Dy3PbC (Pm-3m), (310) surface by r²SCAN => work function 2.91 eV
C3Tc2Zr2 (No. 12), (001) slab by PBEsol => work function 4.50 eV
GaSn2Ta5 (No. 140), (321) slab by r²SCAN => work function 4.45 eV
Nb2TaTe (No. 129), (001) slab by r2SCAN+rVV10 => work function 3.94 eV
CaCu4Si3 (No. 123), (112) slab by r²SCAN => work function 4.36 eV
Li2RuSi3 (No. 194), (10-10) slab by r²SCAN => work function 3.69 eV
Mg2CuGa4 (P4/mmm), (104) surface by r²SCAN => work function 4.07 eV
CoNi2Pt (No. 123), (221) slab by r²SCAN => work function 4.71 eV
B6CrNdZr (No. 55), (231) slab by r²SCAN => work function 3.74 eV
NaTe4V2 (No. 12), (100) slab by PBEsol => work function 2.33 eV
Bi2Sb (No. 164), (10-10) slab by r2SCAN+rVV10 => work function 4.20 eV
As5Ge2Si5 (No. 10), (001) slab by r²SCAN => work function 5.12 eV
ScV4C4H (No. 87), (310) slab by r²SCAN => work function 3.71 eV
HgIn (No. 166), (02-21) slab by r2SCAN+rVV10 => work function 4.08 eV
InNi2P (No. 59), (012) slab, spin polarisation off by PBEsol => work function 4.38 eV
Al3Fe2LiRu6 (No. 71), (001) slab by r²SCAN => work function 3.89 eV
Au5Sc6 (No. 71), (015) slab by r²SCAN => work function 3.15 eV
Nb2Ni (No. 136), (201) slab by r²SCAN => work function 3.90 eV
LiCo3Ni4Si14 (C2/m), (102) surface, no spin by r²SCAN => work function 4.48 eV
Cr3F6Li8Si6 (No. 139), (110) slab by r²SCAN => work function 3.12 eV
Co3Ge3RhSn3Te6 (No. 148), (10-11) slab, spin polarisation off by r²SCAN => work function 4.59 eV
Lu2FeCo3 (P4332), (210) surface by r²SCAN => work function 3.47 eV
AgCdPd2 (No. 139), (110) slab by r²SCAN => work function 4.31 eV
AlSiTa (No. 63), (101) slab by r²SCAN => work function 4.31 eV